compound	space group	system	method	displacement of surface silver atoms away from the middle of the slab [Å]
MgAg2In	Fm-3m	(100) surface, ending in half a plane of Ag over MgIn	r²SCAN	-0.35